Calculated properties

rev-vdW-DF2//r2SCAN+rVV10 run on bare Ru(0001), reaction Ru(EtCp)2 → C14H17Ru* + H* (by C-H scission; Ru(EtCp)2 = bis(ethylcyclopentadienyl)ruthenium) at a full inhibitor layer of trichloro(propyl)silane (bound by Si(nPr)Cl3 → SiC3H7Cl* + 2 Cl*; 1.3 per nm²), 1.57 nm² cell (remark: not checked against measurements; the inhibitors move aside, over an unknown barrier) finished: reaction energy (from the separated reactants to the adsorbed products) = -2.18 eV